formula & functional & remark & association energy for neutral defects (> 0 is attractive) [eV] \\
\hline
Nb on W's site beside N on Se's site in free-standing monolayer 2H-WSe2 & DFT-HSE06 & not checked against measurements & 0.28 \\
vacancy of S beside a vacancy of S across the layer in free-standing monolayer 2H-MoS2 & rev-vdW-DF2 & not checked against measurements & 0.08 \\
Y_W+V_S defect complex in free-standing 2H-WS$_2$ single layer & DFT-HSE06 & not checked against measurements & 0.69 \\